First-principles data

crystal & space group & system & functional & remark & result & measured \\
\hline
α-CdSO4 & Pmn21, orthorhombic & - & HSE06@PBE & - & computed minimum vertical band gap 5.096 eV & - \\
LiCuCl2 & P3m1 & (11-20) surface, 5.8 Å film & GGA-PBE & - & γ$_{surf}$ 0.1 J/m^2 & - \\
trigonal Sn$_{6}$C$_{5}$Ge & P3m1 & N-on-C substitution (site 5 of 5), 1 out of 15 & LDA & doubtful: it includes the strain energy of another functional's geometry & substitution energy -1.0 eV & - \\
monoclinic CuMgS$_{2}$(100) & C2/m & film thickness 13.3 Å & GGA-PBEsol & - & γ$_{surf}$ 0.5 J/m^2 & - \\
RuNi2Al3 & Cmmm & (100) surface, 4.0 Å film & r²SCAN & - & density of states within about 0.2 eV of the Fermi energy 0.669 states/eV per atom & - \\
rhombohedral ScInN$_{2}$ & R-3m & Ti-on-In substitution, 25% titanium-substituted, +1.6% equibiaxial strain in (0001) ∥ cubic {111} & GGA-PBE & doubtful & total spin magnetic moment of the cell 0.272 μ_B; maximum site-projected spin moment 0.169 μ_B & - \\
rhombohedral InAlN$_{2}$ & R-3m & Sn-on-In substitution, Sn doping level: 25% & r²SCAN & - & unit-cell parameter a 3.090 angstrom; length of lattice vector c 15.46 angstrom; mean distance between the dopant and its 6 nearest neighbours 2.334 angstrom; volume change per atom 2.068 % & - \\
antiferrodistortive SrTiO$_{3}$(100) & - & film thickness 8.2 Å & GGA-PBEsol & - & average nearest-neighbor distance 1.992 angstrom; vertical distance between the film's topmost and bottommost nuclei 7.508 angstrom; min. internuclear distance 1.755 angstrom & - \\
trigonal TiSiC$_{2}$(11-20) & P3m1 & film thickness 4.8 Å & GGA-PBE & - & γ$_{surf}$ 2.1 J/m^2 & - \\
SnSi3O8 & P2 & - & SevenNet-l3i5 (machine-learned potential) & - & E$_{f}$ -2.2 eV per atom & - \\
tetragonal Ge$_{5}$SiN$_{8}$ & I-4 & - & LDA & - & second-order elastic constant C$_{13}$ 175.7 GPa; second-order elastic constant C$_{33}$ 304.9 GPa; second-order elastic constant C$_{44}$ 165.4 GPa; polycrystalline Poisson's ratio ν (Hill average) 0.281; empirically estimated Vickers hardness 16.76 GPa & - \\
In2GaAlP4 & P3m1 & Ge substituting for Al, 1 in 4 & GGA-PBE & - & unit-cell parameter a 4.063 angstrom; length of lattice vector c 13.28 angstrom; mean distance between the dopant and its 4 nearest neighbours 2.478 angstrom; volume change per atom 0.583 % & - \\
rhombohedral Ti$_{3}$Ni$_{4}$ & R-3 & - & r²SCAN & - & density of states within about 0.4 eV of the Fermi energy 0.802 states/eV per atom & - \\
monoclinic Sc$_{4}$In$_{4}$AlGaN$_{10}$ & Pm & - & PET-OMat-S (machine-learned potential) & - & volume per atom 12 Å3/atom & - \\
WMo2S4Se2 & P3m1 & neutral Se vacancy (next to 3 Mo), 36-atom cell, from the pure elements & PET-OMat-S (machine-learned potential) & doubtful: it includes the strain energy of another functional's geometry & energy of formation 2.5 eV & - \\
WMoSi$_{4}$ & - & (100)-oriented film, thickness ≈ 9 Å, indexed as {110} in the underlying tetragonal cell, V substituted for the outermost Mo & GGA-PBE & - & total magnetic moment per atom 0.1 μB per atom & - \\
B1 AgCl(001) & - & film thickness 14.0 Å & GGA-PBEsol & - & ionization energy 5.3 eV & AgCl (Fm-3m): ionisation energy = 7.55 eV (UPS) \\
tetragonal V$_{10}$B$_{4}$PbSi & I422 & - & PET-OMAD-S (machine-learned potential) & - & isotropic shear modulus μ (Hill approximation) 133.9 GPa; polycrystalline Young's modulus (Hill) 326.9 GPa; ω$_{max}$(Γ) of the simulation cell 639.6 cm^-1; enthalpy of mixing ΔH$_{mix}$ from the I4/mcm end members V$_{5}$B$_{2}$Si and V$_{5}$B$_{2}$Pb 23.95 meV per atom; polycrystalline Poisson's ratio ν (Hill average) 0.221; v$_{L}$ (polycrystal) 7.307 km/s & - \\
K2PdO2 & Immm & (010) surface, 10.5 Å film & GGA-PBEsol & - & ionization energy 2.0 eV & - \\
orthorhombic Ga$_{5}$P$_{2}$As$_{3}$(100) & Imm2 & film thickness 7.9 Å & GGA-PBEsol & - & ionization energy 5.1 eV & - \\
TaNb & P21/m & - & GGA-PBEsol & without LO-TO splitting & highest optical phonon frequency at Γ 200 cm^-1 & - \\
trigonal Ga$_{3}$PAsSb(11-20) & P3m1 & film thickness 4.1 Å & GGA-PBE & doubtful: it includes the strain energy of another functional's geometry & γ$_{surf}$ 0.4 J/m^2 & - \\
monoclinic KFeCl$_{4}$ & P2$_{1}$/c & S-on-Cl substitution (site 2 of 4), 1 out of 16 & MACE-MPA-0 (machine-learned potential) & - & substitution energy 2.2 eV & - \\
Fe$_{3}$Ni$_{2}$ & - & (110)-oriented film, ~8 Å slab cut parallel to the {321} planes of the cubic parent structure & GGA-PBE & - & total magnetic moment per atom 1.9 μB per atom & - \\